DFT results

| Crystal | Symmetry | Case | Theory | Remark | Result |
|---|---|---|---|---|---|
| bare Ta(110) | - | ordered monolayer of the alkyne C14H26 (R-C≡CH → RCC* + ½ H2, R = dodecyl), 5.21 molecules per nm², 2 per cell | rev-vdW-DF2 | - | no. of gauche bonds in tails 0 per cell; average number of molecule–surface bonds 6 per molecule; mean C_ads–Ta_surf bond length 2.23 Å |
| short-circuited Rh/o-Hf₀.₅Zr₀.₅O₂/Rh heterostructure (polar Pca2_1 phase, all layers (111)-oriented) | - | 6 cation planes thick, ordered alloy, fcc Rh strained to fit the film, abrupt single-domain model, polarization counted from cubic fluorite, with 1 O removed for each outermost cation at its top interface, polarized toward the top interface | HSE06 band edges on the r²SCAN+rVV10 line-up | this method missed its lab check | n-type Schottky barrier with polarisation pointing away from the interface 2.32 eV; electron injection barrier at the electrode to which the polarization points 1.77 eV; Schottky barrier for holes Φ_Bp (P away from the contact) 3.41 eV; hole barrier height for polarization directed toward the interface 3.96 eV |
| Se vacancy with added 2 F near the interface of amorphous Al2O3 on monolayer WSe2 | - | distance to interface 1 = 1.6 Å, in 1L-WSe₂ | HSE06+D3(BJ) | one site in one model; a metastable level; the passivant doesn't stay bonded at the defect; this method missed its lab check | (-2/-3) charge transition level above the VBM of monolayer WSe₂ 1.53 eV |
| clean C54-TiSi₂(001) slab | - | surface Ti atom (bonded to 10 Si, and to C of the adsorbate; 2.1 Å below the adsorbate-free surface's top heavy atom) beside reacted CF (split into C (on Si and Ti) and F (on Ti)), at a coverage of 0.64/nm² | RPBE ΔSCF on r²SCAN+rVV10 geometries | its lab check passed, but had no case like this; the thin slab distorts; the surface is metastable, as it has a lower form; other products may be lower | Ti 2p3/2 binding energy shift relative to the substrate peak 0.32 eV |
| otherwise H-covered Si(110) | - | reaction CH3* + H* → CH4(g) (recombinative desorption) at two top atoms that face each other across a trough (Si-CH3 and Ge-H), 1.25 nm² cell | RPBE//r²SCAN+rVV10 | r2SCAN+rVV10 missed its lab check on barriers | activation barrier from the start of the path 2.49 eV; reverse barrier from the adsorbed products 1.22 eV |
| fcc Al Σ3(111)[11̄0] symmetric tilt GB (coherent twin) with H solute | - | interstitial dopant, areal concentration 2.89×10¹⁸ m⁻² | r²SCAN + Landauer transport | this method missed its lab check on pure metals' clean boundaries; the solute hardly binds there; the solute's site lies off the boundary plane; may not be converged | solute contribution to the specific grain boundary resistance 0.086 fΩ m²; area-specific resistance 0.222 fΩ m²; mean electron reflectance 23.7 %; Landauer conductance divided by cross-sectional area 1.067 ×10¹⁵ S/m² |
| BH2 adsorbed on Mo(321) precovered with 3.0 (CH3)3CN per nm² | - | 1.67 nm² cell | rev-vdW-DF2 | this method missed its lab check on clean surfaces; the layer rearranges into a lower form than its reference; the search may have missed a lower arrangement of the layer | E_form using BH₃ gas and H₂ gas as references -2.96 eV |
| H adsorbed on clean Nb(110), coverage 1.1 nm⁻² | - | lateral cell area of 0.92 nm² | r²SCAN+rVV10 | - | number of cleaved back bonds in the supercell 0 |
| unmodified tungsten (110) | - | ordered monolayer of the carboxylic acid C7HF5O2 (R-COOH → RCOO* + ½ H2, R = pentafluorophenyl), 2-molecule cell, 3.54 molecules/nm² | rev-vdW-DF2 | not checked against measurements | Φ_bare 5.09 eV |
| h-BN | P6₃/mmc, hexagonal | Mg_B-Mg_B associate, at the measured lattice, charge -1, spin 1/2, about C1 symmetry, nucleus: N with 3 B at 1.41 to 1.48 Å, 2.42 Å from the atom with the most spin | HSE06 | this charge is never the stable one | l = 1 component of the spin population in the atom's PAW sphere 0.017 electrons |
| bare GaN (101̄0) substrate | - | surface N atom (bonded to 3 Ga, and to Ru of the adsorbate; 0.1 Å below the adsorbate-free surface's top heavy atom) beside reacted RuO4 (split into O3Ru (on Ga and N) and O (on Ga)), at a coverage of 1.01/nm² | HSE06 ΔSCF on r²SCAN+rVV10 geometries | its lab check passed, but had no case like this; other products may be lower | N 1s BE (vs. E_vac of the adsorbate-free surface, one-point calibration to experiment) 401.76 eV; N 1s binding energy shift relative to the substrate peak -0.03 eV |
| α-Al₂O₃ | - | Sc_Al, charge +1, spin 1/2, about C1 symmetry, nucleus: O with 3 Al at 1.85 to 1.95 Å and 1 Sc at 2.04 Å, 2.49 Å from the atom with the most spin | HSE06 | - | smallest-magnitude principal value of the ¹⁷O hyperfine tensor 1.76 MHz; ¹⁷O HFC principal value A_ii (second largest in magnitude) 1.79 MHz; largest-magnitude principal value of the ¹⁷O hyperfine tensor -26.0 MHz; core spin-polarisation contribution to A_iso(¹⁷O) 7.45 MHz |